* ordered W1.5Mo0.5CuAl5 in P4/mmm, -1% biaxial strain in the (001) plane: PBEsol (remark: doubtful: the average over energy may be far from the value at the Fermi level itself, and can even change the other way) mean density of states in a window of roughly ±0.4 eV centred on EF 0.172 states/eV per atom
* Au8In3Sn in R3m: r2SCAN+SOC mean density of states in a window of roughly ±0.4 eV centred on EF 0.365 states/eV per atom
* Sc3YN2 in P6_3/mmc, at 8 GPa: r2SCAN mean density of states in a window of roughly ±0.4 eV centred on EF 0.671 states/eV per atom
* ordered Zr5Mo0.5W0.5 in P-1: OFR2 mean density of states in a window of roughly ±0.4 eV centred on EF 1.332 states/eV per atom
* NbFe6Ge4Si2 in P6/mmm: PBEsol (remark: doubtful) mean density of states in a window of roughly ±0.4 eV centred on EF 0.943 states/eV per atom, maximum spin magnetic moment on a single atom 1.407 μ_B
* Ba3Mn2S6 in I4/mmm, no spin: r2SCAN mean density of states in a window of roughly ±0.4 eV centred on EF 1.104 states/eV per atom
* BaFeO2H in P4/mmm, spins 120° spiral: PBEsol mean density of states in a window of roughly ±0.4 eV centred on EF 0.361 states/eV per atom, maximum spin magnetic moment on a single atom 2.638 μ_B
* V2Au3Zn in P4/mmm: LDA mean density of states in a window of roughly ±0.4 eV centred on EF 0.967 states/eV per atom, maximum spin magnetic moment on a single atom 1.481 μ_B